| compound | symmetry | case | theory | remark | result |
|---|---|---|---|---|---|
| the transition state of the gas-phase ligand exchange SiF4 + AlH3 → SiHF3 + AlH2F | - | singlet path | ωB97X-D3(BJ) | - | r_Si–F (breaking bond) 1.80 Å; Mayer bond order for the Si-F bond being cleaved 0.63; r_Al–H (breaking bond) 1.73 Å; Mayer bond order for the Al-H bond being cleaved 0.44; forming Si–H bond length 1.64 Å; Mayer bond order (MBO) of the Si–H bond being formed 0.52 |
| low-density amorphous structure of InGaZnO4 at 5.24 grams per cubic centimetre | - | O atom (neighbours Ga at 1.83 Å (which has 4 O), Ga at 1.83 Å (4 O), Zn at 2.03 Å (4 O)), defect-free, quenched sample 4, 1 eV broadening, energy scale calibrated to ZnO's measured peak | LAK with a full core hole on r2SCAN geometries | not checked against measurements; a learned potential made the glass | O K-edge XANES peak cross-section (only peak) 1.26 Mb |
| CH2CCHC(CH2)O* → CH2CCHCCH2* + O* step on the Si-terminated PtSi(011) slab (axes b < a < c) | - | - | RPBE//rev-vdW-DF2 | - | forward barrier E_a,fwd, referenced to the adsorbed reactant 1.74 eV |
| wurtzite CdS | P63mc | P on S's site, with the pure elements as reservoirs | HSE | not checked against measurements | energy of defect formation with the Fermi level at the gap centre 2.49 eV; lowest-formation-energy charge state at midgap -1 e; formation energy at the VBM for charge state +3 1.24 eV; formation energy at the VBM for charge state +1 2.17 eV; formation energy at the VBM for charge state 0 2.79 eV; formation energy at the VBM for charge state -1 3.60 eV |
| adsorbate-free Cu(111) surface | - | ordered monolayer of the alcohol C4H10O (R-OH → RO* + ½ H2, R = butyl) | BEEF-vdW on rev-vdW-DF2 geometries | not checked against measurements; a small difference, which magnifies errors | grafting energy per additional molecule between grafting densities of 3.64 and 4.55 nm⁻² (negative = favourable) 0.0 eV; grafting energy per additional molecule between grafting densities of 4.55 and 5.21 nm⁻² (negative = favourable) 0.5 eV |
| an isolated pair of neutral Ti and Sn atoms | - | lowest electronic state found, relative to the separate atoms | scalar-relativistic LDA | not checked against measurements | interaction potential at an internuclear distance of 0.25 Å 11194.5 eV; interaction potential at an internuclear distance of 0.3 Å 7249.8 eV; interaction potential at an internuclear distance of 0.35 Å 4881.1 eV; interaction potential at an internuclear distance of 0.4 Å 3416.9 eV; interaction potential at an internuclear distance of 0.45 Å 2471.8 eV; interaction potential at an internuclear distance of 0.5 Å 1840.0 eV |
| adsorbate-free Pt(111) | - | one impact of a neutral 6.8 eV Xe atom, incident at 45° from the normal, on a line that passes 0.89 Å from Pt at the top and 1.11 Å from Pt at the top, slab at 0 K, at the moment of the greatest force on the projectile | r²SCAN | not checked against measurements; one trajectory, not a mean | E_pot relative to the resting slab plus the isolated projectile 3.35 eV |
| interstitial F in amorphous In-Ga-Zn oxide (In:Ga:Zn = 2:2:1) | - | at a site where it rests at charge -1 as a fluoride ion, with F bonded to In at 2.19 Å, In at 2.25 Å, In at 2.56 Å, Fermi level at the conduction band minimum, against ½F2 | HISS | a learned potential made the glass; not checked against measurements; one site in one model; includes a lasting rearrangement of the glass | formation energy in charge state -1 -4.04 eV |